{"formula": "amorphous oxide of Ga and Zn in the atomic ratio 1:2", "case": "O atom (bonded to 4 Zn; 2.81 Å from the defect) at an O vacancy (charge 0; the missing O was bonded to 1 Ga and 3 Zn; nearest metals Zn at 1.4 Å, Ga at 1.7 Å, Zn at 1.9 Å, Zn at 2.4 Å and Zn at 3.4 Å)", "xc": "r²SCAN", "remark": "such values missed their lab check; a learned potential made the glass", "¹⁷O QCC (C_Q) [MHz]": -1.73, "EFG asymmetry parameter η": 0.36}
{"formula": "amorphous oxide of In and Ga in the atomic ratio 1:5", "case": "O atom (of a hydroxyl; neighbours Ga at 1.85 Å (which has 4 O), In at 2.12 Å (6 O); H at 1.019 Å; 1.02 Å from the defect) at interstitial H (charge +1; as a hydroxyl; nearest metals Ga at 2.4 Å, Ga at 2.5 Å, In at 2.5 Å, Ga at 2.7 Å and Ga at 3.3 Å)", "xc": "r²SCAN", "remark": "such values missed their lab check; a learned potential made the glass", "¹⁷O QCC (C_Q) [MHz]": 6.32, "EFG asymmetry parameter η": 0.30}
{"formula": "amorphous oxide of In and Ga in the atomic ratio 2:1", "case": "O atom (bonded to 1 In and 2 Ga at 1.83 to 2.27 Å), non-defective cell, melt-quench realization 7", "xc": "HSE06 on r²SCAN geometries", "remark": "such values missed their lab check; a learned potential made the glass", "¹⁷O QCC (C_Q) [MHz]": 5.53}
{"formula": "amorphous oxide of In and Ga in the atomic ratio 1:2", "case": "O atom (bonded to 1 In and 2 Ga; 2.53 Å from the defect) at an O vacancy holding one H (charge -1; as H on metal; the missing O was bonded to 1 In and 2 Ga; nearest metals Ga at 1.7 Å, Ga at 1.9 Å, In at 2.2 Å, In at 3.2 Å and Ga at 3.5 Å)", "xc": "r²SCAN", "remark": "such values missed their lab check; a learned potential made the glass; the structure isn't a minimum in HSE06; metals trap two of the electrons, and in HSE06 such forms are almost never as stable as charge +1", "¹⁷O QCC (C_Q) [MHz]": 6.24, "EFG asymmetry parameter η": 0.39}
{"formula": "amorphous multicomponent oxide with In, Ga and Zn cations in a mole ratio of 1:4:1", "case": "O atom (bonded to 3 Ga; 2.80 Å from the defect) at an O vacancy holding one H (charge +1; as H on metal; the missing O was bonded to 3 Ga; nearest metals Ga at 1.8 Å, Ga at 2.0 Å, Ga at 2.5 Å, Ga at 3.4 Å and In at 3.6 Å)", "xc": "LAK on r²SCAN geometries", "remark": "such values missed their lab check; a learned potential made the glass", "¹⁷O QCC (C_Q) [MHz]": 4.70}
{"formula": "amorphous oxide of In and Zn in the atomic ratio 1:3", "case": "O atom (bonded to 1 In and 3 Zn; 3.48 Å from the defect) at an O vacancy with one H 3.9 Å away (charge -1; as H on metal; the missing O was bonded to 1 In and 3 Zn; the metals nearest to the vacant site are Zn at 1.5 Å, Zn at 1.7 Å, Zn at 1.8 Å, Zn at 2.6 Å and Zn at 2.9 Å)", "xc": "LAK on r²SCAN geometries", "remark": "such values missed their lab check; a learned potential made the glass; metals trap two of the electrons, and in HSE06 such forms are almost never as stable as charge +1; the sign means little, as η is near 1", "¹⁷O QCC (C_Q) [MHz]": -2.15}
{"formula": "amorphous oxide of Ga and Zn in the atomic ratio 1:1", "case": "O atom (bonded to 2 Ga and 1 Zn; 3.27 Å from the defect) at an O vacancy (charge 0; the missing O was bonded to 1 Ga and 2 Zn; nearest metals Ga at 1.4 Å, Zn at 1.5 Å, Zn at 1.8 Å, Ga at 3.3 Å and Ga at 3.4 Å)", "xc": "r²SCAN", "remark": "such values missed their lab check; a learned potential made the glass", "¹⁷O QCC (C_Q) [MHz]": 4.91, "EFG asymmetry parameter η": 0.41}
{"formula": "amorphous In-Ga-Zn oxide (In:Ga:Zn = 2:1:3)", "case": "O atom (bonded to 2 In, 1 Ga and 1 Zn; 3.42 Å from the defect) at an O vacancy (charge +2; the missing O was bonded to 2 In and 1 Zn; nearest metals Zn at 2.4 Å, Zn at 2.6 Å, In at 2.7 Å, In at 3.0 Å and In at 3.1 Å)", "xc": "LAK on r²SCAN geometries", "remark": "such values missed their lab check; a learned potential made the glass", "¹⁷O QCC (C_Q) [MHz]": -2.86}
{"formula": "amorphous multicomponent oxide with In, Ga and Zn cations in a mole ratio of 2:1:2", "case": "O atom (bonded to 1 In, 1 Ga and 2 Zn at 1.84 to 2.39 Å), non-defective cell, melt-quench realization 6", "xc": "HSE06 on r²SCAN geometries", "remark": "such values missed their lab check; a learned potential made the glass", "¹⁷O QCC (C_Q) [MHz]": 4.34}
{"formula": "amorphous oxide of In and Zn in the atomic ratio 2:1", "case": "O atom (bonded to 3 In at 2.09 to 2.11 Å), non-defective cell, melt-quench realization 4", "xc": "HSE06 on r²SCAN geometries", "remark": "such values missed their lab check; a learned potential made the glass", "¹⁷O QCC (C_Q) [MHz]": 4.69}
{"formula": "amorphous oxide of In and Zn in the atomic ratio 1:2", "case": "O atom (bonded to 1 In and 3 Zn; 2.99 Å from the defect) at an O vacancy (charge +2; the missing O was bonded to 2 In and 2 Zn; nearest metals Zn at 2.2 Å, In at 2.5 Å, Zn at 2.6 Å, In at 2.6 Å and Zn at 3.3 Å)", "xc": "HSE06 on r²SCAN geometries", "remark": "such values missed their lab check; a learned potential made the glass", "¹⁷O QCC (C_Q) [MHz]": 3.07}
{"formula": "amorphous oxide of Ga and Zn in the atomic ratio 2:1", "case": "O atom (of a hydroxyl; neighbours Ga at 1.85 Å (which has 4 O), Ga at 1.90 Å (4 O); H at 0.996 Å; 1.0 Å from the defect) at interstitial H (charge -1; as a hydroxyl; nearest metals Ga at 2.4 Å, Ga at 2.4 Å, Ga at 2.6 Å, Ga at 2.9 Å and Ga at 3.0 Å)", "xc": "r²SCAN", "remark": "such values missed their lab check; a learned potential made the glass; metals trap two of the electrons; includes a lasting rearrangement of the glass; the sign means little, as η is near 1", "¹⁷O QCC (C_Q) [MHz]": 5.94, "EFG asymmetry parameter η": 0.79}